Task: estimate the PBE result for Hf$_{4}$Co$_{7}$Ge$_{6}$ (Im$\bar{3}$m) (under biaxial strain of +0.75% in the (110) plane).
Answer: V/N 14 Å³/atom

Task: estimate the AM05 result for Ba2TiPbO6 (P4/mmm).
Answer: V/N 14 Å³/atom